When Cs2CdGeTe4 in Pca2_1, No. 29 is calculated with DFT-HSE06, the calculated band gap Eg is 1.78 eV.
We ran DFT-r2SCAN on Sc2TiB4S in P-6m2, No. 187 and found that its E_f is -1.19 eV atom⁻¹.
We ran r2SCAN, for the best-conducting or the mean polarisation on Ti4CN3 in R-3m, No. 166 (remark: above a zero of ε1 at 2.12 eV that is too damped to count) and found that its lowest plasmon resonance energy (max-conductivity or avg. polarization) is 12.52 eV.
When Sc3WN in Pm-3m is calculated with DFT-r2SCAN, the calculated band gap Eg is 0.00 eV.
We ran HSE06+D3 on AuAlSnTe4 in I-4, No. 82 and found that its calculated smallest direct gap is 0.87 eV and its ρ is 6.64 g cm⁻³.
We ran PBEsol, with independent particles on Ta6Nb4O7 in P4/mmm (gap: HSE06) and found that its thickness needed to block 193 nm light to OD 3 is 49 nm, its index of refraction of the film at 193 nm is 1.56 and its thin-film extinction coefficient (k) at λ = 193 nm is 2.19.
When InGeSe in R-3m, No. 166 (carriers: electrons, per-atom: 0.05) is calculated with DFT-r2SCAN, the SC transition temperature (r2SCAN, electron-doped, 0.05 e⁻/atom) is 3.4 K, the superconducting Tc from an anisotropic r2SCAN calculation with 0.05 extra electrons/atom is 3.4 K, the r2SCAN electron-phonon coupling constant λ at a doping of 0.05 electrons per atom is 0.79 and the logarithmic average phonon frequency ω_log at a doping of 0.05 electrons per atom in r2SCAN is 6.9 meV.
We ran DFT-r2SCAN on the (101) surface of Sc3Se2S2 in C2/m and found that its work function φ is 3.73 eV.